Task: estimate the RPBE//rev-vdW-DF2 result for the reaction Al(N(CH3)2)2(EtCp)* → Al(N(CH3)2)2* + (EtCp)* on Al-terminated Ni2Al3(10-11) (remark: an adsorbate's ring lies on the surface, and has nearly left its metal).
Answer: forward barrier Ea,fwd, referenced to the adsorbed reactant 0.53 eV

Task: estimate the optB88-vdW//rev-vdW-DF2 result for the decomposition of surface-bound CH3CH2OH to surface-bound CH2CH2OH and H on Mo(110) with 2.9 coadsorbed (CH3)3CN per nm² (1.75 nm² cell) (remark: the same calculation in rev-vdW-DF2 missed its lab check on clean surfaces' barriers).
Answer: forward barrier Ea,fwd, referenced to the adsorbed reactant 1.08 eV, Ea,rev (from separately adsorbed products) 1.28 eV and energy of the activated complex relative to the reactant in the gas phase 0.36 eV